Computed values

bare (110) face of tungsten, reaction C6H13F3NSi* → C3H4F3* + C3H9NSi* at a full inhibitor layer of (dimethylamino)dimethyl(3,3,3-trifluoropropyl)silane (bound by SiMe2(C2H4CF3)(NMe2) → SiC6H13NF3* + CH3*; 1.3 per nm²), 1.48 nm² surface unit cell by transition-state theory on r2SCAN+rVV10 (remark: this method missed its lab check on layers' densities and losses; the products may lie far above their lowest places; with estimated vibrations) -> log10 of the reverse rate constant in s⁻¹ (250 °C) 7.4
m-HfO2(-111) with surface hydroxyls present as bridging OH (2.3 nm⁻²) and terminal OH (2.3 nm⁻²), (cyclopentadienyl)tris(dimethylamido)hafnium adsorbed, 1.31 nm² surface unit cell by optB88-vdW//r2SCAN+rVV10 (remark: not checked against measurements) -> molecular adsorption energy (negative if bound) -1.40 eV
clean TiN(100), reaction [C6H5N]H* + Mn(iPr-amd)2 → [C6H5N]Mn(iPr-amd)* + HiPr-amd (Mn(iPr-amd)2 = bis(N,N'-diisopropylacetamidinato)manganese) at a full inhibitor layer of aniline (bound by aniline → C6H6N* + ½ H2; 4.5 per nm²), lateral cell area 1.78 nm², under 10 Pa of gas by transition-state theory on rev-vdW-DF2//r2SCAN+rVV10 (remark: not checked against measurements; a structure isn't fully relaxed; from a constrained structure, not a true saddle; with estimated vibrations) -> Arrhenius activation energy of the reaction from the adsorbed state (250 °C) 5.45 eV, log10 of the rate constant of the reaction from the adsorbed state in s⁻¹ (250 °C) -40.5, log10 of the reaction probability per collision (250 °C) -56.3
bare (0001) face of ruthenium, reaction Ru(acac)2(CO)2 → Ru(acac)2(CO)* + CO* (Ru(acac)2(CO)2 = bis(acetylacetonato)dicarbonylruthenium) at a full inhibitor layer of butanethiol (bound by BuSH → C4H9S* + ½ H2; 5.7 per nm²), less one molecule per cell,, lateral cell area 1.57 nm², under 10 Pa of gas by transition-state theory on r2SCAN+rVV10 (remark: not checked against measurements; a higher saddle may lie on the way; a product has no bond to the surface, and might desorb; from a constrained structure, not a true saddle; other bonds change too; the inhibitors move aside, over an unknown barrier; with estimated vibrations) -> log10 of the reverse rate constant in s⁻¹ (250 °C) 9.8
methylated amorphous SiO2 (a model of SiOCH), with 2.8 Si-CH3 and 1.4 OH per nm², carrying the product of O-H* + WCl5 → O-WCl4* + HCl, H2 adsorbed, 1.45 nm² cell by r2SCAN+rVV10 (remark: not checked against measurements; one patch of a glass that a learned potential made; the reference surface relaxed to a lower form; the slab may have a lower form) -> molecular adsorption energy (negative if bound) -0.03 eV
non-crystalline Al2O3 with 7.2 surface OH groups per square nanometer, WF6 adsorbed on a full inhibitor layer of (dimethylamino)trimethylsilane (bound by SiMe3(NMe2) + H* → SiC3H9* + C2H7N; 2.7 per nm²), lateral cell area 1.11 nm², under 10 Pa of gas by transition-state theory on r2SCAN+rVV10 (remark: not checked against measurements; one patch of a glass that a learned potential made; the slab has a lower form; with estimated vibrations) -> log10 of the equilibrium fractional coverage by the intact molecule, ignoring reactions (400 °C) -9.1
bare (111) face of copper, bis(ethylcyclopentadienyl)ruthenium adsorbed on a full inhibitor layer of butylphosphonic acid (bound by BuPO3H2 → PC4H10O3* + ½ H2; 5.4 per nm²), less one molecule per cell,, lateral cell area 1.48 nm², under 10 Pa of gas by transition-state theory on optB88-vdW//r2SCAN+rVV10 (remark: not checked against measurements; the reference layer relaxed to a lower form; with estimated vibrations) -> log10 of the equilibrium fractional coverage by the intact molecule, ignoring reactions (250 °C) -8.0